Computed values

RPBE at r²SCAN's lattice gives As on B's site next to interstitial H in cubic BAs (space group F-43m) (charge -1, C3v symmetry, local vibrational mode: the highest of 2, mainly a stretch of As-H) an ω_harm (64-site cell, 1 k-point) of 1696 1/cm.
r2SCAN predicts that an O atom (bonded to 3 Ga; 3.30 Å from the defect) at interstitial H (charge -1; as H on metal; nearest metals Ga at 1.6 Å, Zn at 2.4 Å, Ga at 2.8 Å, Zn at 2.9 Å and Ga at 3.0 Å) in amorphous phase of In-Ga-Zn-O with 1:4:1 cation stoichiometry (remark: not checked against measurements; a learned potential made the glass; usually not the lowest form at this charge; without the cell's charged background, about 0.2 eV higher per unit of positive charge; with the core hole its sign may differ) has an O 1s binding energy shift without final-state effects, relative to the O average in the defect-free film of 0.49 eV and an initial-state O 1s core-level binding energy shift relative to the same atom in the defect-free structure of -0.40 eV.
PBEsol + harmonic transition-state theory on rescaled r²SCAN geometries and vibrations gives diffusion of interstitial C in V2N (space group P-31m, no. 162) (kick-out path with C replacing lattice N, fastest axis [001]) (remark: not checked against measurements; the lowest interstitial has a host atom off its site, which may take a high barrier to reach; in the undisturbed crystal it would dissolve less, bind to vacancies more strongly and perhaps move faster; one saddle of the network is mostly a move of host atoms, with an assumed prefactor) a log₁₀[D(100 °C)/(m² s⁻¹)] of -43.9, a log₁₀[D(400 °C)/(m² s⁻¹)] of -27.2, a log₁₀[D(800 °C)/(m² s⁻¹)] of -19.5, an Arrhenius activation energy E_a of diffusion at 400 °C of 2.76 eV and a log10 of the diffusion pre-exponential factor D_0 (m²/s) at 400 °C of -6.6.
optB86b-vdW on r²SCAN geometries gives Rh diffusion via vacancies in Nb2N (space group P-31m, no. 162) (Nb-site species + V_Nb pair, chemical-potential range cut off by elemental precipitation or spontaneous vacancies, stability against other compounds not imposed) (remark: the same calculation in r2SCAN missed its lab check; diffusion in real samples may be far faster) a diffusion activation energy at the equilibrium vacancy concentration under Nb-rich conditions of 5.55 eV and a diffusion activation energy at the equilibrium vacancy concentration under N-rich conditions of 3.97 eV.
r2SCAN predicts that a free-standing [10-10] nanowire (d = 1.02 nm) of Ti (space group P63/mmc, no. 194) (24 atoms per unit cell) (remark: not checked against measurements; magnetic here, unlike the bulk, perhaps spuriously) has an excess energy with respect to bulk at 0 K of 0.916 eV/atom and a (E − E_bulk)/A at 0 K (A the nominal surface area) of 2.16 J m-2.
r²SCAN+rVV10//rev-vdW-DF2 predicts that the reaction Ru(C6H6)(tmm)* → Ru(CH2C(CH)CH2)(C6H6)* + H* on Ru(0001) precovered with 10.1 H per nm² (1.59 nm² cell, tmm: trimethylenemethane) (remark: the same calculation in rev-vdW-DF2 missed its lab check on clean surfaces' barriers; the search may have missed a lower arrangement of the layer) has an E_TS − E_IS, with the adsorbed reactant as initial state of 0.70 eV and a ΔE_TS relative to the clean surface (gas-phase reference for both) of 0.27 eV.
B3LYP-D4/C-PCM predicts that the second transition state in the aqueous oxidation of the Si-P bond of Si(OH)3-PH2 (a cluster model of phosphorus-doped silicon) by HO2⁻ (3 further explicit waters, etchant at 1 mol/L, multistep oxidation; at this point: Si-P breaks) has a r(Si–P_leaving) of 3.000 Å and an imag. freq. (abs. value) of 142 1/cm.
r²SCAN-D4//rev-vdW-DF2 gives solid V(S2CNEt2)3 (molecular solid, P21/c, 4 f.u. per primitive cell) (remark: the same calculation in rev-vdW-DF2 missed its lab check on differences between like compounds) a sublimation energy at 0 K without ZPE of 183.4 kJ/mol, a ΔH_sub(298 K) estimated as ΔE_static − 2RT of 178.4 kJ/mol and a D4 contribution to ΔE_sub (static) of 110.3 kJ/mol.
r²SCAN ΔSCF on r²SCAN+rVV10 geometries predicts that an N atom (bonded to 2 C and Hf; N-C 1.45 Å, N-Hf 2.01 Å; one of 2 alike) of intact adsorbed Hf(NEtMe)4 on a-InGaZnO4 (6.9 OH/nm²) (surface coverage 0.43 nm⁻²) (remark: not checked against measurements; one small patch, and a learned potential made the glass; the surface is metastable, as it has a lower form; at best metastable, as a reacted form is lower) has a XPS chemical shift of N 1s referenced to N bonded to 2 C and one Hf in TEMAHf vapor of -0.20 eV, an initial-state N 1s binding energy shift with respect to N bound to 2 C and Hf in gaseous TEMAH of 0.61 eV and a final-state term ΔE_final of the N 1s binding-energy shift from N with 2 C and one Hf as nearest neighbours in Hf(NEtMe)4 vapour of -0.81 eV.
r2SCAN predicts that SiGe:N (F-43m, N_N = 2.2×10²⁰ cm⁻³, 0.926% of Ge sites) (ordered alloy, neutral dopants in a periodic supercell, undoped r2SCAN lattice parameters, 3m site symmetry, without SOC) (remark: not checked against measurements; other states lie between the host-like edges) has a calculated minimum filled-to-empty band gap E_gap of the doped material across the Brillouin-zone sampling points of 0.503 eV.
RPBE on rescaled r²SCAN geometries gives the Cu_Al + O_i defect complex in Al (space group Fm-3m, no. 225) (supercell, N_sites = 108) (remark: not checked against measurements; may not be converged with the k-mesh; only an order of magnitude, with no vibrational entropy) a log₁₀ K_eq for the pairing reaction X + Y ⇌ XY at 100 °C (dilute limit, concentrations normalized per host atom) of 1.5 and a log₁₀ K_eq for the pairing reaction X + Y ⇌ XY at 400 °C (dilute limit, concentrations normalized per host atom) of 1.4.
HSE06 on r²SCAN geometries gives an O atom (bonded to 1 In and 2 Ga; 3.67 Å from the defect) at interstitial H (charge -1; as H on metal; nearest metals In at 1.9 Å, In at 2.3 Å, Ga at 3.0 Å, Ga at 3.1 Å and In at 3.2 Å) in amorphous indium gallium oxide with an atomic In:Ga ratio of 2:1 (remark: such values missed their lab check; a learned potential made the glass; usually not the lowest form at this charge) an oxygen-17 quadrupolar coupling C_Q of 5.39 MHz.
r2SCAN predicts that a pair made of a Si dopant on an Y site and a Hf dopant on an Y site in cubic Y2O3 (space group Ia-3, no. 206) (charge -1, C1 symmetry, local vibrational mode: the highest of 2 found about its light atoms, mainly a stretch of O-Si) has a modal KE fraction (O neighbour, 1.71 Å from defect Si) of 0.63, a fraction of the mode's kinetic energy localized on the defect's Si atom of 0.27 and an angular deviation from ⟨100⟩ of the motion of the silicon atom in the defect of 25 degrees.
r²SCAN on HSE06 geometries gives a pair made of an Al vacancy and a Ga dopant on an Al site in wurtzite AlN (charge -2, spin 1/2, about Cs symmetry, nucleus: Al with 4 N at 1.86 to 1.90 Å, 1.86 Å from the atom with the most spin, mean of 2 alike) a ²⁷Al quadrupolar coupling constant of 3.57 MHz and a Voronoi spin population of the atom of -0.002 electrons.
HSE06 on r²SCAN+rVV10 geometries gives HfO2:Sc (Pca2₁, 12.5% cation-site substitution, 3.12% of O sites vacant for charge balance) ((001) thin film, in-plane biaxial strain 0%, one Hf28Sc4O62 quasirandom supercell, homogeneous ferroelectric switching along the polar/spacer layer-exchange path) (remark: not checked against measurements) a polarization switching barrier of 54.3 meV per formula unit.
r²SCAN-D4/SMD//B3LYP-D4 predicts that Si–Si bond breaking by F⁻ attack on SiF3-SiH(SiH3)2 in water (cluster model for Si) (3 additional explicit H₂O, etchant at 1 mol L⁻¹, associative reaction path) (remark: this method missed its lab check; no saddle was found, so a constrained structure stands in for it) has a Gibbs free energy of the first transition state (Si-F bond formation) relative to the separated reactants at 25 °C of 28.2 kJ/mol.
rev-vdW-DF2 predicts that the elementary step CH3OH* → CH3O* + H* on Cl-covered Rh(211) with 5.6 preadsorbed Cl atoms per nm² (simulation cell of 1.07 nm² in the surface plane) (remark: not checked against measurements) has a reaction energy for separately adsorbed reactants and products of 0.36 eV.
PBEsol gives wurtzite GaN with Mg on 16.7% of the cation sites and Sn on 16.7% of the cation sites (stress-free, one quasi-random Ga32Mg8Sn8N48 cell, uniform polarization reversal through the layered hexagonal structure) (remark: the same calculation in r2SCAN+rVV10 missed its lab check; real films switch at far lower fields) an E_c,int from the path's maximum slope, forward direction of 31.2 MV/cm and a homogeneous-switching coercive field from the path's steepest slope, backward of 30.9 MV/cm.
r²SCAN + transition-state theory with r²SCAN vibrations gives Al6Re (space group Cmcm, no. 63) (0.2 atomic percent excess aluminum) (remark: this method missed its lab check on diffusion in compounds; a lower path may exist) an E_a of the net-transport (non-tracer) diffusivity of Al along a at 300 °C of 1.78 eV, a log10 of the mass-transport (non-tracer) diffusion coefficient of Al along the a axis in cm²/s at 100 °C of -26.6, a log10 of the mass-transport (non-tracer) diffusion coefficient of Al along the a axis in cm²/s at 300 °C of -18.2, a log10 of the mass-transport (non-tracer) diffusion coefficient of Al along the a axis in cm²/s at 400 °C of -15.9, a frequency factor D_0 for net Al transport along a (not the tracer value) of 0.003 cm²/s and an activation volume for net-transport (non-tracer) diffusion of Al along the a axis of -0.31 atomic volumes.
PBE0-D3(BJ)/SMD//B3LYP-D4 gives the aqueous cleavage of the Si-Si bond of SiF2-Si on an edge of a ten-atom cage cut from silicon and capped with H, as on a (100) face (a cluster model of silicon) by acid hydrolysis with H3O⁺ (3 additional explicit H₂O, etchant at 1 mol L⁻¹, associative reaction path) (remark: this method missed its lab check; in ωB97M-V/SMD it lies below a neighboring minimum, so is no barrier from that side; probably too high, as the hydronium must stay beside the bond) a G(TS2) − G(separated reactants) for H transfer at 25 °C of 78.6 kJ/mol and a Gibbs free energy change at 25 °C from the separated reactants to transition state 4 (H-transfer step) of 113.1 kJ/mol.
CCSD(T)//ωB97X-D3(BJ) predicts that the gas-phase dissociative ionization e⁻ + SnF4(C2H4) → SnF4 + C2H4⁺ + 2 e⁻ (remark: not checked against measurements) has a thermodynamic energy threshold E_thr at 0 K of 10.77 eV.
r²SCAN on HSE06 geometries gives a pair made of a Zr dopant on an Al site and a Ca dopant on an Al site in α-Al2O3 (space group R-3c, no. 167) (charge -1, spin 1/2, about C3 symmetry, nucleus: Zr with 6 O at 2.07 to 2.14 Å, part of the defect and with the most spin) (remark: not checked against measurements) a quadrupole interaction constant eQV_zz/h for zirconium-91 of 9.93 MHz.
r2SCAN predicts that Lu2Au2In (space group P4/mbm, no. 127) (remark: not checked against measurements; the lattice has imaginary phonons at 295 K in one or more functionals) has a specific Sharvin conductance, (001) plane of 0.647 ×10¹⁵ S/m², a specific Sharvin conductance, (100) plane of 0.320 ×10¹⁵ S/m², a specific Sharvin conductance, (110) plane of 0.307 ×10¹⁵ S/m², a specific Sharvin conductance, (101) plane of 0.623 ×10¹⁵ S/m², a specific Sharvin conductance, (111) plane of 0.602 ×10¹⁵ S/m² and an orientation-averaged ballistic conductance per unit area of 0.475 ×10¹⁵ S/m².
r²SCAN+rVV10 predicts that the reaction O-H* + Si2Cl6 → O-Si(SiCl3)Cl2* + HCl (first ligand exchange; SiCl3 = trichlorosilyl) on a-HfO2 (6.7 OH/nm²) (periodic cell with a 1.19 nm² cross section) (remark: one patch of a glass that a learned potential made; other bonds change too) has a post-reaction HOMO level of the slab relative to E_vac (any gaseous by-product removed) of -6.05 eV, a slab ε_LUMO referenced to the vacuum level (after the step, any evolved gas removed) of -1.77 eV and a shift in the cell's dipole toward the vacuum after the step and purge of any gaseous product, referenced to the pre-step surface of -0.20 e Å.